Crystal	Symmetry	Functional	V/N [Å³/atom]
Tc₄Fe₂AlGe	#166	DFT (PBE)	13.6
Pd₂Se₂S	#36	r2SCAN+rVV10	25.8